Computed values

| formula | system | theory | remark | result |
|---|---|---|---|---|
| amorphous SiO₂ with 4.1 OH/nm² | reaction O-H* + Hf(NMe2)4 → O-Hf(NMe2)3* + HNMe2 (Hf(NMe2)4 = tetrakis(dimethylamido)hafnium) at a full inhibitor layer of (dimethylamino)dimethyl(octyl)silane (bound by SiMe2(nOct)(NMe2) + H* → SiC10H23* + C2H7N; 2.8 per nm²), less one molecule per cell,, lateral cell area 1.45 nm², under 10 Pa of gas | transition-state theory on rev-vdW-DF2//r2SCAN+rVV10 | not checked against measurements; one patch of a glass that a learned potential made; the reference layer relaxed to a lower form; the slab has a lower form; with estimated vibrations | lg(r_net / s⁻¹) per site, competing pathways excluded, T = 150 °C -7.2; lg(r_net / s⁻¹) per site, competing pathways excluded, T = 250 °C -7.0; lg(r_net / s⁻¹) per site, competing pathways excluded, T = 350 °C -6.9 |
| amorphous Al₂O₃ with 7.2 OH/nm² | reaction [C8H17O3P]H* + MoCl5 → [C8H17O3P]MoCl4* + HCl at a full inhibitor layer of octylphosphonic acid (bound by OctPO3H2 → OctPO3H2*; 4.5 per nm²), less one molecule per cell,, lateral cell area 1.11 nm², under 10 Pa of gas | transition-state theory on rev-vdW-DF2//r2SCAN+rVV10 | not checked against measurements; a chelated product may be lower; from a constrained structure, not a true saddle; one patch of a glass that a learned potential made; the products lie above the transition state; the reference layer relaxed to a lower form; the separated products may be too high; the slab has a lower form; with estimated vibrations | lg(r_net / s⁻¹) per site, competing pathways excluded, T = 250 °C 2.6; lg(r_net / s⁻¹) per site, competing pathways excluded, T = 400 °C 1.5; lg(r_net / s⁻¹) per site, competing pathways excluded, T = 550 °C 0.8 |
| amorphous HfO2 with 6.7 OH per nm² | reaction O-H* + MoO2Cl2 → O-MoO2Cl* + HCl at a full inhibitor layer of bis(dimethylamino)dimethylsilane (bound by SiMe2(NMe2)2 + H* → SiC4H12N* + C2H7N; 1.7 per nm²), less one molecule per cell,, 1.19 nm² cell, gas at 10 Pa | transition-state theory on optB88-vdW//r2SCAN+rVV10 | not checked against measurements; a lower path may exist; from a constrained structure, not a true saddle; includes a rearrangement of the surface; one patch of a glass that a learned potential made; the top may be a constrained point on the way into the layer; with estimated vibrations | lg(r_net / s⁻¹) per site, competing pathways excluded, T = 250 °C 4.2; lg(r_net / s⁻¹) per site, competing pathways excluded, T = 400 °C 3.8; lg(r_net / s⁻¹) per site, competing pathways excluded, T = 550 °C 3.2 |
| bare Cu(111) slab | reaction C8H18O3P* + H2O → OctPO3H2 + OH* at a full inhibitor layer of octylphosphonic acid (bound by OctPO3H2 → PC8H18O3* + ½ H2; 5.4 per nm²), lateral cell area 1.48 nm², under 10 Pa of gas | transition-state theory on rev-vdW-DF2//r2SCAN+rVV10 | r2SCAN+rVV10 missed its lab check on layers' densities and losses; a higher saddle may lie on the way; an unconfirmed saddle; includes a rearrangement of the surface; other bonds change too; with estimated vibrations | lg(r_net / s⁻¹) per site, competing pathways excluded, T = 150 °C -6.3; lg(r_net / s⁻¹) per site, competing pathways excluded, T = 250 °C -4.9; lg(r_net / s⁻¹) per site, competing pathways excluded, T = 350 °C -4.1; lg(r_net / s⁻¹) per site, competing pathways excluded, T = 450 °C -3.5 |
| pristine (100) surface of TiN | reaction [CH3O3S]* + MoO2Cl2 → Cl* + [CH3O3S]MoO2Cl* at a full inhibitor layer of methanesulfonic acid (bound by MeSO3H → CH3SO3* + ½ H2; 5.6 per nm²), lateral cell area 1.78 nm², under 10 Pa of gas | transition-state theory on r2SCAN+rVV10 | not checked against measurements; from a constrained structure, not a true saddle; its electronic state is in doubt; the final products' energy is unknown; with estimated vibrations | lg(r_net / s⁻¹) per site, competing pathways excluded, T = 250 °C -41.1; lg(r_net / s⁻¹) per site, competing pathways excluded, T = 400 °C -32.4; lg(r_net / s⁻¹) per site, competing pathways excluded, T = 550 °C -26.8 |
| Si₀.₅Ge₀.₅(100)-(2×1) slab with one Cl adsorbed on each atom of the surface dimers | reaction PH2(tBu) → PH(tBu)* + H* (PH2(tBu) = (tert-butyl)phosphine), lateral cell area 1.22 nm², under 10 Pa of gas | transition-state theory on rev-vdW-DF2//r2SCAN+rVV10 | this method missed its lab check on sticking probabilities; a lower, reacted state exists; one random arrangement of the alloy; the product can fall back, so it assumes a further step that takes 1 s; with estimated vibrations | lg(r_net / s⁻¹) per site, competing pathways excluded, T = 150 °C -17.6; lg(r_net / s⁻¹) per site, competing pathways excluded, T = 250 °C -16.7; lg(r_net / s⁻¹) per site, competing pathways excluded, T = 350 °C -16.1; lg(r_net / s⁻¹) per site, competing pathways excluded, T = 450 °C -15.7 |
| hydroxyl-covered hexagonal La₂O₃(0001) (OH coverage 10.0 nm⁻²) | reaction Ru(tmm)(CO)3 → RuC7H6O3* (in which the surface's O-H bond parts; Ru(tmm)(CO)3 = tricarbonyl(trimethylenemethane)ruthenium) at a full inhibitor layer of butanethiol (bound by BuSH + OH* → C4H9S* + H2O; 5.8 per nm²), less one molecule per cell,, lateral cell area 1.20 nm², under 10 Pa of gas | transition-state theory on rev-vdW-DF2//r2SCAN+rVV10 | not checked against measurements; a higher saddle may lie on the way; an unconfirmed saddle; other bonds change too; the product can fall back, so it assumes a further step that takes 1 s; the slab has a lower form; the surface has many forms, and lower ones may exist; with estimated vibrations | lg(r_net / s⁻¹) per site, competing pathways excluded, T = 150 °C -35.9; lg(r_net / s⁻¹) per site, competing pathways excluded, T = 250 °C -31.9; lg(r_net / s⁻¹) per site, competing pathways excluded, T = 350 °C -29.2 |
| wurtzite-type CoO(0001) surface with a bridging OH coverage of 5.7 nm⁻² (model of the native oxide of Co) | reaction HfCl4 → HfCl3* + Cl* at a full inhibitor layer of butylphosphonic acid (bound by BuPO3H2 → PC4H10O3* + H*; 2.8 per nm²), lateral cell area 1.40 nm², under 10 Pa of gas | transition-state theory on optB88-vdW//r2SCAN+rVV10 | not checked against measurements; a higher saddle may lie on the way; from a constrained structure, not a true saddle; other bonds change too; the product can fall back, so it assumes a further step that takes 1 s; this method nearly closes the oxide's gap; with estimated vibrations | lg(r_net / s⁻¹) per site, competing pathways excluded, T = 150 °C 4.1; lg(r_net / s⁻¹) per site, competing pathways excluded, T = 250 °C 4.0; lg(r_net / s⁻¹) per site, competing pathways excluded, T = 350 °C 3.1 |
| β-Si3N4(0001) with 6.0 OH and 6.0 NH per nm², carrying the product of Ru(chd)(CO)3 → Ru(chd)(CO)2* + CO | reaction Ru(chd)(CO)2* + H2 → Ru(chd)(CO)2(H2) (which leaves the surface), lateral cell area 1.50 nm², under 10 Pa of gas | transition-state theory on rev-vdW-DF2//r2SCAN+rVV10 | not checked against measurements; the reference surface relaxed to a lower form; the slab has a lower form | lg(r_net / s⁻¹) per site, competing pathways excluded, T = 150 °C -0.6; lg(r_net / s⁻¹) per site, competing pathways excluded, T = 250 °C 0.3; lg(r_net / s⁻¹) per site, competing pathways excluded, T = 350 °C 1.0; lg(r_net / s⁻¹) per site, competing pathways excluded, T = 450 °C 1.5 |
| bare Ru(0001) slab | reaction C9H22NO3Si* → C9H21NO3Si + H* at a full inhibitor layer of (3-aminopropyl)triethoxysilane (bound by APTES → SiC9H22NO3* + ½ H2; 1.3 per nm²), cell footprint 1.57 nm² | transition-state theory on rev-vdW-DF2//r2SCAN+rVV10 | r2SCAN+rVV10 missed its lab check on layers' densities and losses; faster ways of decomposing weren't searched; the loss may only thin the layer | lg(r_net / s⁻¹) per site, competing pathways excluded, T = 150 °C -13.8; lg(r_net / s⁻¹) per site, competing pathways excluded, T = 250 °C -6.8; lg(r_net / s⁻¹) per site, competing pathways excluded, T = 350 °C -2.1; lg(r_net / s⁻¹) per site, competing pathways excluded, T = 450 °C 1.3 |
| Si(110) at 1 ML H coverage (one H on every top-layer Si) | reaction Si-H* + Hf(NEtMe)4 → Si-Hf(NEtMe)3* + HNEtMe (Hf(NEtMe)4 = tetrakis(ethylmethylamido)hafnium), lateral cell area 1.25 nm², under 10 Pa of gas | transition-state theory on ωB97M-V//r2SCAN+rVV10 | r2SCAN+rVV10 missed its lab check on sticking probabilities; a higher saddle may lie on the way; crowded by its periodic images | lg(r_net / s⁻¹) per site, competing pathways excluded, T = 150 °C -4.7; lg(r_net / s⁻¹) per site, competing pathways excluded, T = 250 °C -4.3; lg(r_net / s⁻¹) per site, competing pathways excluded, T = 350 °C -4.1; lg(r_net / s⁻¹) per site, competing pathways excluded, T = 450 °C -3.9 |
| bare W(110) slab | reaction Si(OH)(OtBu)3 → Si(OH)(OtBu)2* + OtBu* (Si(OH)(OtBu)3 = tris(tert-butoxy)(hydroxy)silane) at a full inhibitor layer of butanethiol (bound by BuSH → C4H9S* + ½ H2; 6.1 per nm²), less one molecule per cell,, lateral cell area 1.48 nm², under 10 Pa of gas | transition-state theory on optB88-vdW//r2SCAN+rVV10 | not checked against measurements; a surface atom is drawn up, over an unknown barrier; from a constrained structure, not a true saddle; the final products' energy is unknown; the reference layer relaxed to a lower form; with estimated vibrations | lg(r_net / s⁻¹) per site, competing pathways excluded, T = 150 °C -76.8; lg(r_net / s⁻¹) per site, competing pathways excluded, T = 250 °C -62.9; lg(r_net / s⁻¹) per site, competing pathways excluded, T = 350 °C -53.5 |